First-principles data

formula  symmetry  method  energy of mixing from Cd6SSe2Te3 and Mg6SSe2Te3 in the Cm structure [meV/atom]
Mg₄Cd₂SSe₂Te₃  Cm, no. 8  PBE+D3(BJ)  10.58